According to r²SCAN+D3(BJ), carbon ditelluride (CTe2) in Pbcn, no. 60 (under an applied pressure of 0.5 GPa) (remark: without LO-TO splitting) has a highest optical phonon frequency at Γ of 1130 1/cm.
According to MACE-MPA-0 (machine-learned potential), copper chromium disulfide (CuCrS2) in P63/mmc, no. 194 (remark: without LO-TO splitting) has a highest optical phonon frequency at Γ of 454 1/cm.
At the BEEF-vdW level, GaGeSbSe in P3m1, no. 156 (remark: without LO-TO splitting) shows a highest optical phonon frequency at Γ of 270 1/cm.
At the GGA-PBEsol level, ferric vanadate (FeVO4) in C2/m, no. 12 (remark: not the ground state; doubtful; without LO-TO splitting) shows a highest optical phonon frequency at Γ of 879 1/cm.
At the SevenNet-0 (machine-learned potential) level, ScCuOS in R-3m (remark: without LO-TO splitting) shows a highest optical phonon frequency at Γ of 490 1/cm.
According to SG4, AlP in P63/mmc (remark: without LO-TO splitting) has a highest optical phonon frequency at Γ of 460 1/cm.
According to MACE-MPA-0 (machine-learned potential), Hf3TaCu4 intermetallic in P4/mmm, no. 123 (remark: without LO-TO splitting) has a highest optical phonon frequency at Γ of 138 1/cm.
At the r²SCAN+D3(BJ) level, C18H10Cl2N2O4 in P21/c (at 6 GPa) (remark: without LO-TO splitting) shows a highest optical phonon frequency at Γ of 3307 1/cm.